Simulation summary

With MACE-MPA-0 (machine-learned potential), we obtain for B2SiGe3P2 [C2] a ΔHf of 0.01 eV per atom.
Calculations on magnesium zirconium nitride (MgZrN2) [R-3m] with PET-OMAD-S (machine-learned potential) yield a maximum zone-centre phonon frequency ω_max of the modelled cell of 625.2 cm^-1.
With DFT-HSE06, we obtain for La2CuAl3 intermetallic [Cm] a theoretical band gap Eg of 0.00 eV.
With MACE-MPA-0 (machine-learned potential), we obtain for ZrPt4Sn [F-43m] (on the lattice of ZrNi4Sn) (remark: without LO-TO splitting) a maximum zone-center phonon frequency (no LO-TO splitting) of 422 cm^-1.